DFT results

[HSE06 + spin-orbit coupling] junction between GaN and In₀.₁₂₅Al₀.₁₈₇₅Ga₀.₆₈₇₅N (substrate: GaN(10−10)): CBO (In₀.₁₂₅Al₀.₁₈₇₅Ga₀.₆₈₇₅N − GaN) = -0.127 eV, computed energy gap of GaN = 3.22 eV, computed energy gap of In₀.₁₂₅Al₀.₁₈₇₅Ga₀.₆₈₇₅N = 3.02 eV